First-principles data

Pt3Mn3SbP2 [P-6, no. 174] was studied in r2SCAN, where its net magnetic moment equals 1.30 μB per atom.

Within PBEsol, a 2D sheet of VSeTe (+1% uniaxial strain along the shortest lattice vector) is found to have a net magnetic moment of 0.33 μB per atom.

Fe4RbCsAs4 [Cmmm, no. 65] (-1.2% (100) biaxial strain) was studied in PBEsol, where its net magnetic moment equals 0.31 μB per atom.

Co3Ba2O5 [Immm, no. 71] was studied in r2SCAN, where its net magnetic moment equals 0.00 μB per atom.